Task: estimate the r2SCAN result for the sodium potassium chloride NaKCl2 (Cmcm, No. 63).
Answer: density ρ 1.946 g/cc, nearest-neighbor distance averaged over all atoms 2.815 Å, lattice parameter a 3.873 Å, lattice parameter b 18.81 Å, lattice constant c 6.230 Å and average nearest-neighbor distance around Na (CN = 8) 3.258 Å
Experimentally, Na0.5K0.5Cl (alloy, Fm-3m) has a density of 2.0538 g/cm³ (X-ray density from lattice constant).